Within optB88-vdW//r2SCAN+rVV10, the reaction Ru(acac)2(CO)2 → Ru(acac)2(CO)* + CO* (Ru(acac)2(CO)2 = bis(acetylacetonato)dicarbonylruthenium) at a full inhibitor layer of bis(dimethylamino)dimethylsilane (bound by SiMe2(NMe2)2 → SiC6H17N2* + ½ H2; 1.9 per nm²) on bare Ru(0001) (1.57 nm² cell) (remark: not checked against measurements; the inhibitors move aside, over an unknown barrier) is found to have a reaction energy (from the separated reactants to the adsorbed products) of -0.32 eV.
Within optB88-vdW//r2SCAN+rVV10, the reaction [C6H6N]* + Hf(OiPr)4 → OiPr* + [C6H6N]Hf(OiPr)3 (Hf(OiPr)4 = tetraisopropoxohafnium) at a full inhibitor layer of aniline (bound by aniline + OH* → C6H6N* + H2O; 4.2 per nm²), less one molecule per cell, on amorphous HfO2 film surface with an areal OH density of 6.7/nm² (1.19 nm² supercell) (remark: not checked against measurements; in the adsorbed product the ligand only bridges to the surface; one patch of a glass that a learned potential made) is found to have a reaction energy (from the separated reactants to the adsorbed products) of -1.10 eV.
The reaction RuCp2 → Ru(C5H5)* + C5H5* (RuCp2 = bis(cyclopentadienyl)ruthenium) on amorphous-like RuO2 layer on Ru(0001) with 3.8 surface OH per nm² (modelling Ru's native oxide) (1.57 nm² supercell) was studied in r2SCAN+rVV10 (remark: not checked against measurements; one patch of a glass that a learned potential made), where its reaction energy (from the separated reactants to the adsorbed products, with the surface annealed) equals -0.86 eV.
The reaction Ru(tmm)(CO)3 → Ru(CO)3* + tmm* (Ru(tmm)(CO)3 = tricarbonyl(trimethylenemethane)ruthenium) on Mo(110), with half a layer of O in threefold hollows (2×1) (1.12 nm² cell) was studied in optB88-vdW//r2SCAN+rVV10 (remark: not checked against measurements), where its reaction energy (from the separated reactants to the adsorbed products, with the surface annealed) equals -0.82 eV.
The reaction O-H* + Mo(NMe2)4 → O-Mo(NMe2)3* + HNMe2 (Mo(NMe2)4 = tetrakis(dimethylamido)molybdenum) on amorphous WO3 slab with a surface OH density of 4.1 per nm², modeling the native oxide on tungsten (1.46 nm² supercell) was studied in rev-vdW-DF2//r2SCAN+rVV10 (remark: not checked against measurements; one patch of a glass that a learned potential made), where its reaction energy (from the separated reactants to the adsorbed products) equals -2.32 eV, its reaction energy (from the separated reactants to the separated products) equals -1.42 eV, its reaction energy (from the separated reactants to the separated products, with the surface annealed) equals -1.49 eV and its desorption energy of the gaseous product equals 0.90 eV.
The reaction Ru(chd)(CO)2* + H2 → Ru(chd)(CO)(H2)* + CO on TiN(111), with a full layer of O in the places of the next N, and H on one O in three, carrying the product of Ru(chd)(CO)3 → Ru(chd)(CO)2* + CO (0.93 nm² supercell) was studied in RPBE//r2SCAN+rVV10 (remark: not checked against measurements), where its reaction energy (from the separated reactants to the adsorbed products) equals 1.42 eV, its reaction energy (from the separated reactants to the separated products) equals 1.29 eV and its desorption energy of the gaseous product equals -0.13 eV.
The reaction [C6H5N]H* + Hf(OiPr)4 → [C6H5N]Hf(OiPr)3* + iPrOH (Hf(OiPr)4 = tetraisopropoxohafnium) at a full inhibitor layer of aniline (bound by aniline → C6H6N* + ½ H2; 2.7 per nm²) on bare W(110) (1.48 nm² cell) was studied in r2SCAN+rVV10 (remark: not checked against measurements), where its reaction energy (from the separated reactants to the adsorbed products) equals -1.13 eV.
Within optB88-vdW//r2SCAN+rVV10, the reaction GeCl4 → GeCl3* + Cl* (opening one of the surface's Si-Si bonds) on H-passivated Si(110) with a single H bonded to every outermost Si atom (1.25 nm² supercell) (remark: not checked against measurements) is found to have a reaction energy (from the separated reactants to the adsorbed products) of 0.37 eV.